Li2SnS3 (C2/c); r2SCAN (remark: without LO-TO splitting); maximum zone-center phonon frequency (no LO-TO splitting): 384 cm-1
In3GaO6 (R-3); r2SCAN (remark: without LO-TO splitting); maximum zone-center phonon frequency (no LO-TO splitting): 674 cm-1
KLiTiF6 (P312); r2SCAN (remark: without LO-TO splitting); maximum zone-center phonon frequency (no LO-TO splitting): 608 cm-1
RbS3 (P-1); r2SCAN+rVV10 (remark: without LO-TO splitting); maximum zone-center phonon frequency (no LO-TO splitting): 575 cm-1
ZnCr2TiO6 (R3); r2SCAN+U (remark: without LO-TO splitting); maximum zone-center phonon frequency (no LO-TO splitting): 685 cm-1
K2SrCr2O8 (R-3m); r2SCAN (remark: has imaginary modes; without LO-TO splitting); maximum zone-center phonon frequency (no LO-TO splitting): 965 cm-1
CsPdTe (C2/m); r2SCAN+rVV10 (remark: without LO-TO splitting); maximum zone-center phonon frequency (no LO-TO splitting): 233 cm-1
RbNH2SO3 (Pbca); r2SCAN (remark: without LO-TO splitting); maximum zone-center phonon frequency (no LO-TO splitting): 3444 cm-1
VRh (Cmmm); r2SCAN (remark: without LO-TO splitting); maximum zone-center phonon frequency (no LO-TO splitting): 281 cm-1
RbPt(SO4)2 (P-1); r2SCAN (remark: without LO-TO splitting); maximum zone-center phonon frequency (no LO-TO splitting): 1298 cm-1
PrZnGa (P63/mmc); r2SCAN (remark: has imaginary modes; without LO-TO splitting); maximum zone-center phonon frequency (no LO-TO splitting): 201 cm-1
GaAlSb2 (I-42d); r2SCAN+rVV10 (remark: without LO-TO splitting); maximum zone-center phonon frequency (no LO-TO splitting): 322 cm-1
KY(BH4)4 (potassium yttrium borohydride) (Cmcm); r2SCAN (remark: has imaginary modes; without LO-TO splitting); maximum zone-center phonon frequency (no LO-TO splitting): 2585 cm-1
Ba2Te3 (P-1); r2SCAN+rVV10 (remark: without LO-TO splitting); maximum zone-center phonon frequency (no LO-TO splitting): 117 cm-1
Cu6SnWSe8 (F-43m); r2SCAN (remark: without LO-TO splitting); maximum zone-center phonon frequency (no LO-TO splitting): 288 cm-1
RbPrNb2O7 (Imma); r2SCAN (remark: has imaginary modes; without LO-TO splitting); maximum zone-center phonon frequency (no LO-TO splitting): 938 cm-1
BiAs2S4 (P1); r2SCAN+rVV10 (remark: without LO-TO splitting); maximum zone-center phonon frequency (no LO-TO splitting): 390 cm-1
PbFe3(P2O7)2 (P21/c); r2SCAN+U (remark: without LO-TO splitting); maximum zone-center phonon frequency (no LO-TO splitting): 1205 cm-1
Zn(NO3)2·2H2O (P2_1/c); r2SCAN+rVV10 (remark: without LO-TO splitting); maximum zone-center phonon frequency (no LO-TO splitting): 3625 cm-1
YCo4B (P6/mmm); r2SCAN (remark: without LO-TO splitting); maximum zone-center phonon frequency (no LO-TO splitting): 618 cm-1
Gd4Hf3O12 (P-1); r2SCAN (remark: without LO-TO splitting); maximum zone-center phonon frequency (no LO-TO splitting): 726 cm-1
Lu2MoO6 (I4_1/acd); r2SCAN (remark: has imaginary modes; without LO-TO splitting); maximum zone-center phonon frequency (no LO-TO splitting): 911 cm-1
Ba2Ag5BiS6 (C2/m); r2SCAN (remark: has imaginary modes; without LO-TO splitting); maximum zone-center phonon frequency (no LO-TO splitting): 321 cm-1
ErO(OH) (erbium oxyhydroxide) (P2_1/m); r2SCAN (remark: without LO-TO splitting); maximum zone-center phonon frequency (no LO-TO splitting): 3810 cm-1
Ca(N3)2·2H2O (P21/c); r2SCAN+rVV10 (remark: without LO-TO splitting); maximum zone-center phonon frequency (no LO-TO splitting): 3357 cm-1
GdS2 (gadolinium disulfide) (P2_1/c); r2SCAN (remark: without LO-TO splitting); maximum zone-center phonon frequency (no LO-TO splitting): 401 cm-1
Ba3FeTa2O9 (C2/m); r2SCAN+U (remark: has imaginary modes; without LO-TO splitting); maximum zone-center phonon frequency (no LO-TO splitting): 813 cm-1
CsTe2O6 (R-3m); r2SCAN (remark: without LO-TO splitting); maximum zone-center phonon frequency (no LO-TO splitting): 734 cm-1
SrY2O4 (Pnma); r2SCAN (remark: without LO-TO splitting); maximum zone-center phonon frequency (no LO-TO splitting): 617 cm-1
BaRuCl6 (C2/c); r2SCAN+rVV10 (remark: without LO-TO splitting); maximum zone-center phonon frequency (no LO-TO splitting): 345 cm-1
Ba2SrRuO6 (I4/m); r2SCAN (remark: without LO-TO splitting); maximum zone-center phonon frequency (no LO-TO splitting): 737 cm-1
Y3AgGeS7 (P6_3); r2SCAN (remark: without LO-TO splitting); maximum zone-center phonon frequency (no LO-TO splitting): 429 cm-1